1. ordered Hg₀.₅Zn₀.₅S (Cm, monoclinic): PBEsol hole effective mass (harmonic mean over directions) 0.179 m₀, Hill shear modulus 23.62 GPa, Hill Young's modulus E_H 63.56 GPa, Poisson's ratio (Hill) 0.346, longitudinal wave velocity of the polycrystalline aggregate 4.010 km s⁻¹
2. Ag3AlGa2S6 (P31m): PBEsol ΔH_f -0.53 eV/atom